{"formula": "hexagonal perovskite Ba5Ta4O15(0001)/cubic LaP(100)", "xc": "r2SCAN+rVV10 with HSE06 band edges", "valence-band offset (Ba5Ta4O15 minus LaP) [eV]": -3.63, "conduction-band offset (Ba5Ta4O15 minus LaP) [eV]": 0.65}